DFT results

Within RPBE on r2SCAN geometries, Ti diffusing by the vacancy mechanism in cubic nickel monoaluminide in Pm3̄m (Al-site substitutional–vacancy pair, vacancy also on the Al site) (remark: not checked against measurements) is found to have a solute-vacancy binding energy (positive if they attract) of 0.13 eV.
Within rev-vdW-DF2//r2SCAN+rVV10, the reaction OH* + CF3COOH → O2CCF3* + H2O on non-crystalline SiO₂ with 4.1 surface OH groups per square nanometer (1.45 nm² periodic slab model) (remark: not checked against measurements; one patch of a glass that a learned potential made; the slab has a lower form) is found to have a reaction energy (from the separated reactants to the adsorbed products) of -0.47 eV, a reaction energy (from the separated reactants to the separated products) of 0.14 eV, a reaction energy (from the separated reactants to the separated products, with the surface annealed) of -0.05 eV and a desorption energy of the gaseous product of 0.60 eV.
Within DD-RSH-CAM, the As interstitial in cubic scandium sesquioxide in Ia3̄ (remark: the guest may have taken a host atom's site) is found to have a distance from the As atom to its nearest neighbour, Sc (charge -3) of 2.36 Å.
Within r2SCAN+rVV10, (Ca, Hf)-codoped w-AlN with Ca on 8.33% and Hf on 8.33% of cation sites ((0001) film, 0% biaxial strain, one Al₄₀Ca₄Hf₄N₄₈ SQS, single-domain) (remark: not checked against measurements) is found to have an elastic constant C11 of 331 GPa, an elastic constant C12 of 140 GPa, an elastic constant C13 of 118 GPa, an elastic constant C33 of 290 GPa and an elastic constant C44 of 101 GPa.
Mo(C₆H₆)(a) → Mo(a) + C₆H₆(a) on the (321) face of molybdenum was studied in RPBE//rev-vdW-DF2 (remark: this method puts whole depositions too far uphill), where its reaction energy (each species adsorbed separately) equals 0.03 eV.
Within HSE06 on r2SCAN geometries, interstitial Si at the core of the basal 90° Shockley partial dislocation with Si core atoms in hexagonal carborundum in P6₃mc (4H polytype, Burgers vector 1/3⟨1-100⟩, line along ⟨11-20⟩, glide plane (0001), core structure: glide set, with the double-period reconstruction, one defect per 12.3 Å of line) (remark: the same calculation in r2SCAN missed its lab check in Si) is found to have a binding energy to the dislocation (positive if they attract, Fermi level at mid-gap, charge +1 at the core and +2 in the bulk) of 4.11 eV, a binding energy to the dislocation (positive if they attract, charge +2) of 3.83 eV and a binding energy to the dislocation (positive if they attract, charge 0) of 4.91 eV.
the wurtzite polymorph of ZnO missing 6.25% of its lattice oxygen with the resulting vacancies uncompensated (fully relaxed Zn₄₈O₄₅ supercell, single-domain) was studied in HSE06 (remark: not checked against measurements), where its elastic constant C11 equals 194 GPa, its elastic constant C12 equals 102 GPa, its elastic constant C13 equals 86 GPa, its elastic constant C33 equals 195 GPa and its elastic constant C44 equals 43 GPa.
Within ωB97M-V//ωB97X-D3(BJ), the gas-phase dissociative ionization e⁻ + AlMe2(OSiMe3) → AlMe(OSiMe3) + CH3⁺ + 2 e⁻ (remark: not checked against measurements) is found to have a thermochemical threshold energy at 0 K of 13.37 eV.
Within r²SCAN, monoclinic (P21/c) Hf0.5Zr0.5O2 with uncompensated vacancies on 1.56% of the O sites (clamped to the polar phase's (111) plane at 0% biaxial strain, in its own lowest orientation, one quasi-random Hf16Zr16O63 cell) (remark: not checked against measurements; the monoclinic phase is strongly distorted) is found to have a mean static permittivity (at fixed strain) of 25.5, a static permittivity normal to the film (at fixed strain, with its long axis at about 55° to the film's normal, its twofold axis at about 55° to the film's normal and the normal within its acute angle) of 21.5, a mean optical permittivity of 4.86, a lowest principal static permittivity (at fixed strain) of 16.2, a middle principal static permittivity (at fixed strain) of 23.8 and a highest principal static permittivity (at fixed strain) of 36.6.
The reaction Bi (adatom) + P (top layer) → Bi (top layer) + P (adatom) (an adatom's exchange into the top layer) on clean InP(110) (1.47 nm² cell) was studied in r2SCAN+rVV10, where its zero-point correction to the activation barrier equals -0.01 eV and its zero-point correction to the reaction energy equals 0.00 eV.
Within r2SCAN+rVV10, the polar Pca2₁ phase of Hf₀.₅Zr₀.₅O₂ with 6.25 cat.% La and compensating vacancies on 1.56% of O sites (film constrained in plane to the (001) net of the polar phase, biaxially strained by +2%, own lowest-energy orientation, alloy modeled by one Hf₁₅Zr₁₅La₂O₆₃ SQS) (remark: not checked against measurements) is found to have a computed band gap (counting any defect levels) of 3.97 eV.
Within PBEsol, C at the O position in cubic magnesium monoxide in Fm3̄m (q = -2) is found to have an on-site force constant of C (in any direction) of 21.6 eV/Å².
Within B3LYP-D4/C-PCM with 12 explicit outer waters, [WO₂(C₆H₄O₂)(OH)(H₂O)]− in water (octahedral, singlet, ligand bound by 2 phenolic O; ligand, in any protonation state: catecholate) is found to have a mean bond length from W to the ligand's phenolic O of 2.055 Å, a mean bond length from W to oxo of 1.755 Å, a mean bond length from W to hydroxide of 1.941 Å, a mean bond length from W to water of 2.372 Å, a number of hydrogen bonds donated to the outer waters of 3 and a number of hydrogen bonds accepted from the outer waters of 5.
the aqueous deprotonation reaction [NiF(H₂O)₅]⁺ → [NiF(OH)(H₂O)₄] + H⁺ was studied in ωB97M-V/C-PCM//B3LYP-D4 with no outer waters and a literature proton hydration energy (remark: the same calculation in ωB97M-V/SMD missed its lab check), where its pKa at 25 °C equals 11.4.
Within r²SCAN, an O atom (bonded to 3 In; 3.43 Å from the defect) at an O vacancy holding one H (charge -1; as H on metal; the missing O was bonded to 3 In; nearest metals In at 2.0 Å, In at 2.2 Å, In at 2.3 Å, Ga at 3.2 Å and Zn at 3.6 Å) in amorphous InGaZnO4 of low density (4.75 g/cm³) (remark: such values missed their lab check; a learned potential made the glass; it may ionize in a larger cell; metals trap two of the electrons, and in HSE06 such forms are almost never as stable as charge +1) is found to have a quadrupole coupling C_Q of ¹⁷O of 5.33 MHz and a field-gradient asymmetry η of 0.43.
Within r²SCAN, a Ga atom (neighbours O at 1.87, 1.90, 1.93, 1.96 and 1.99 Å; nearest metal Ga at 2.90 Å; 4.67 Å from the defect) at an O vacancy holding one H (charge 0; as H on metal; the missing O was bonded to 3 Ga; nearest metals Ga at 1.7 Å, Ga at 1.9 Å, Ga at 2.5 Å, Ga at 3.3 Å and Ga at 3.3 Å) in amorphous-phase Ga₂O₃ (remark: not checked against measurements; a learned potential made the glass; this method's Ga and In couplings were 30 to 70% too small in two measured radicals; the isotropic part lacks core polarization; this form is never the stable one in HSE06) is found to have an isotropic ⁶⁹Ga hyperfine coupling of 103 MHz, a principal ⁶⁹Ga hyperfine value (smallest in size) of 100 MHz, a principal ⁶⁹Ga hyperfine value (middle in size) of 101 MHz and a principal ⁶⁹Ga hyperfine value (largest in size) of 109 MHz.